Calculated properties

a-InGaZnO4 with OH coverage of 6.9 nm⁻², surface Ga atom (bonded to 4 O, and to O of the adsorbate; 2.4 Å below the adsorbate-free surface's top heavy atom) beside intact adsorbed HCOOH, coverage = 0.86/nm2 by r2SCAN ΔSCF on r2SCAN+rVV10 geometries (remark: its lab check passed, but had no case like this; one small patch, and a learned potential made the glass; the surface is metastable, as it has a lower form; its calibration, in a metal, may not carry over) → Ga 2p3/2 BE (vs. E_vac of the adsorbate-free surface, one-point calibration to experiment) 1122.36 eV